Relaxed structures from a DFT study of La on Zr's site next to Ti on Hf's site in HfZrO4 (Pc); polar orthorhombic phase, Hf and Zr in alternate (001) planes

They can include metastable forms, forms that only their symmetry keeps from distorting, and reference structures, such as a clean host or a free molecule. Many lattices were held, and may come from another functional. Learned potentials proposed many of the starting structures, and made any amorphous part.

A supercell with the defect (23 Hf, 1 La, 96 O, 1 Ti and 23 Zr atoms, charge -2, net moment 1 μB), relaxed in HSE06:
144
Lattice="-5.2731 -10.1022 5.0861 -5.25 5.0511 -10.1482 5.2808 -5.0511 -10.1641" pbc="T T T"
Zr -0.126 -1.187 -17.768
O -1.37 -4.868 -16.471
O -1.348 0.198 -16.492
O -0.706 -2.194 -15.949
Hf -2.445 -6.209 -15.228
Hf 0.197 -3.874 -15.231
Hf -2.436 -1.157 -15.231
O -3.801 -5.219 -13.953
O -1.174 -4.874 -13.972
O -1.189 0.183 -13.965
O -3.812 -0.184 -13.911
O -4.545 -7.899 -13.435
O -1.91 -7.228 -13.429
O 0.711 -2.872 -13.433
O -1.91 -2.187 -13.439
O -4.513 -2.876 -13.331
Zr -2.78 -8.902 -12.691
Zr -5.402 -6.186 -12.718
Zr -0.132 -6.238 -12.686
Zr -2.767 -3.868 -12.674
Zr 2.486 -3.848 -12.682
Zr -0.154 -1.191 -12.69
Zr -2.77 1.184 -12.666
O -1.401 -9.942 -11.455
O -4.02 -10.289 -11.413
O -4.023 -5.236 -11.402
O 1.228 -5.231 -11.412
O -1.382 -4.89 -11.432
O 3.864 -4.866 -11.415
O -4.026 -0.19 -11.379
O -1.409 0.173 -11.402
O -3.36 -7.906 -10.896
O -0.707 -7.272 -10.887
O -5.981 -7.24 -10.889
O 1.915 -2.821 -10.905
O -0.714 -2.201 -10.87
O -3.34 2.19 -10.855
O -3.311 -2.876 -10.828
O -5.931 -2.188 -10.812
Hf -2.431 -11.28 -10.16
Hf 0.212 -8.975 -10.222
Hf -5.079 -8.916 -10.16
Hf 2.84 -6.231 -10.152
Hf -2.436 -6.226 -10.146
Hf -5.052 -3.881 -10.13
Hf 0.194 -3.876 -10.128
Hf -2.438 -1.186 -10.122
Hf -5.077 1.169 -10.138
O -3.835 -10.305 -8.9
O -1.176 -9.956 -8.947
O -3.846 -5.264 -8.878
O 1.564 -5.108 -8.935
O -6.449 -4.864 -8.879
O 4.131 -4.871 -8.891
O -1.276 -4.785 -8.932
O -3.822 -0.18 -8.872
O -6.447 0.167 -8.864
O -1.188 0.188 -8.884
O 0.842 -8.126 -8.53
O -1.916 -12.297 -8.374
O -2.023 -7.324 -8.433
O 3.355 -7.231 -8.365
O -4.619 -7.952 -8.342
O -7.204 -7.22 -8.337
O -4.535 -2.885 -8.328
O 0.706 -2.853 -8.337
O -7.167 -2.195 -8.324
O -1.929 -2.146 -8.301
O -4.548 2.177 -8.341
Zr -0.135 -11.255 -7.599
Zr -2.81 -8.953 -7.627
Zr 2.476 -8.97 -7.625
Zr -5.412 -6.243 -7.603
Zr -8.052 -3.86 -7.596
Zr -2.756 -3.897 -7.6
Zr 2.522 -3.81 -7.59
Zr -5.403 -1.203 -7.591
Zr -0.143 -1.176 -7.6
Zr -2.78 1.182 -7.605
La -0.034 -6.375 -7.498
O -1.461 -9.97 -6.417
O -4.078 -10.282 -6.332
O 1.259 -10.289 -6.323
O -9.305 -5.237 -6.315
O -4.055 -5.224 -6.334
O -6.68 -4.874 -6.333
O -4.036 -0.178 -6.325
O -1.409 0.195 -6.325
O 1.355 -5.072 -6.216
O -1.457 -4.832 -6.219
O 1.857 -7.791 -5.938
O -0.715 -12.301 -5.793
O -3.375 -7.9 -5.807
O -5.997 -7.25 -5.787
O -8.6 -2.864 -5.773
O -3.36 -2.833 -5.785
O 1.897 -2.75 -5.806
O -5.987 -2.196 -5.792
O -0.712 -2.171 -5.777
O -3.351 2.194 -5.799
O -0.778 -7.327 -5.428
Hf 0.189 -13.965 -5.073
Hf -2.436 -11.242 -5.093
Hf -5.085 -8.925 -5.072
Hf -7.717 -6.22 -5.066
Hf -5.076 -3.868 -5.076
Hf -2.45 -1.17 -5.069
Ti 0.239 -8.895 -4.975
Hf -2.451 -6.253 -4.998
Hf 0.181 -3.837 -5.028
O -3.837 -10.281 -3.818
O -1.215 -9.891 -3.835
O -9.078 -5.224 -3.799
O -3.846 -5.22 -3.808
O -6.459 -4.873 -3.825
O -1.186 -4.855 -3.758
O -3.825 -0.173 -3.804
O -1.198 0.178 -3.805
O -1.916 -12.247 -3.284
O -4.56 -7.921 -3.28
O -7.196 -7.232 -3.267
O -4.559 -2.873 -3.275
O -1.917 -2.177 -3.279
O 0.707 -2.865 -3.242
O -2.005 -7.154 -3.087
Zr -5.423 -6.237 -2.552
Zr -2.783 -8.925 -2.529
Zr -0.142 -6.253 -2.521
Zr -2.767 -3.871 -2.538
Zr -0.159 -1.169 -2.528
O -4.05 -10.247 -1.257
O -1.395 -9.901 -1.262
O -4.019 -5.262 -1.281
O -1.397 -4.85 -1.225
O -3.34 -2.841 -0.785
O -3.344 -7.934 -0.664
O -5.979 -7.251 -0.731
O -0.705 -2.19 -0.717
Hf -2.442 -11.247 0.013
Hf -5.092 -8.912 0.032
Hf -2.431 -6.252 -0.003
O -3.841 -10.288 1.274
O -3.826 -5.377 1.257
O -4.591 -7.958 1.861
